Simulation summary

Within HISS, WTi₂ (I4/mmm) (+3% biaxial strain parallel to (001), zero out-of-plane strain) is found to have a density of states within about 0.2 eV of the Fermi energy of 0.970 states/eV per atom, an average Fermi velocity of 3.008 10⁵ m/s, a total energy per atom referenced to zero strain of 36.20 meV/atom and an average in-plane stress (tensile positive) of 10.95 GPa. Sc4GaN5 (R-3m) was studied in PBEsol (remark: doubtful), where its ε∞ (isotropic average) equals 10.90, its Tr(κL)/3 at 300 K equals 10.96 W/m-K, its κL perpendicular to c at 300 K equals 13.40 W/m-K, its lattice thermal conductivity parallel to c (300 K) equals 6.073 W/m-K, its mean κ_lat of the monoisotopic crystal at T = 300 K equals 10.99 W/m-K and its directionally averaged long-wavelength refractive index equals 3.302. Within PBEsol+DMFT, RuLaP (P4/nmm) is found to have a maximum long-time d-shell magnetic moment in the paramagnetic phase of 0.000 Bohr magnetons, a max. d-shell μ_inst of 1.456 Bohr magnetons and a ratio of the quasiparticle effective mass to the band mass of 1.033. GaLuO₃ (R32) (constrained to the ScGaO₃ lattice) was studied in r²SCAN, where its mean nearest-neighbour distance equals 1.987 angstrom and its ⟨dNN⟩ (Lu site, 6-fold coordination) equals 2.160 angstrom. LaHfPd2Ga2 (P-3m1) was studied in MACE-MPA-0 (machine-learned potential), where its lowest Γ-point phonon frequency excluding acoustic modes (imaginary reported as negative) equals 57.46 1/cm. Within PBEsol, T2-Al₂MgC₂ is found to have a bulk modulus B of 139 GPa. Within HISS, Nb₂Se (P4/nmm) is found to have a calculated energy gap of 0.0 eV. K2PbSnBi2 (P3m1) was studied in PBEsol (remark: without LO-TO splitting), where its ω_max(Γ) equals 145 1/cm. ordered Mg₀.₂₅Cd₀.₂₅Zn₀.₅S (Cm) was studied in r²SCAN, where its mean atomic volume equals 22 Å³ per atom. Within PBEsol, ordered Rb₀.₅Na₀.₅LiSe (P4mm) is found to have a lowest Γ-point phonon frequency excluding acoustic modes (imaginary reported as negative) of 73.34 1/cm, a Tr(κL)/3 at 300 K of 1.499 W/m-K, a κL perpendicular to c at 300 K of 1.911 W/m-K, a lattice thermal conductivity parallel to c (300 K) of 0.676 W/m-K and a mean κ_lat of the monoisotopic crystal at T = 300 K of 1.515 W/m-K. Within r²SCAN, Ga₃K₄BC₄ (Imm2) is found to have an E_f of 0.4 eV per atom. PbMg₂Se₂S (C2/m) was studied in HSE06, where its calculated energy gap equals 1.6 eV.